Calculated properties

formula; space group; case; functional; result
Nb4Ta2CN5; Pmm2, orthorhombic; Ta-site Hf (next to 6 N), 1/8 substitution; TM; electronic density of states near the Fermi level (within about 0.4 eV) 0.353 states/eV per atom
Ta3Ir5; Cmmm; Ag substituting for Ir (site 1 of 3), 1 in 20; PBEsol; electronic density of states near the Fermi level (within about 0.4 eV) 0.697 states/eV per atom
Ir3Ca2O8; R-3m, rhombohedral; -; OFR2; electronic density of states near the Fermi level (within about 0.4 eV) 0.573 states/eV per atom
In2La6O; Fm-3m, cubic; neutral La antisite on the In site, 36-atom supercell; r2SCAN; electronic density of states near the Fermi level (within about 0.4 eV) 1.101 states/eV per atom
AlNb2C MAX phase; -; Al-site Ag, 25% Ag doping; r2SCAN; electronic density of states near the Fermi level (within about 0.4 eV) 0.396 states/eV per atom
Zr2Sn; Pnma; neutral Sn-on-Zr antisite (site 2 of 2), 24-atom cell; r2SCAN; electronic density of states near the Fermi level (within about 0.4 eV) 0.714 states/eV per atom
VTaO4; I-4m2; Ni substituting for V, 1 in 5; r2SCAN+rVV10; "electronic density of states near the Fermi level (within about 0.4 eV) 0.158 states/eV per atom; DOS spin polarization near EF 92.24 %; total magnetic moment per cell 8.998 μB; maximum local spin moment 1.661 μB"
Mo2W2Cr2VTa; P-4m2, tetragonal; -; r2SCAN+rVV10; electronic density of states near the Fermi level (within about 0.4 eV) 0.519 states/eV per atom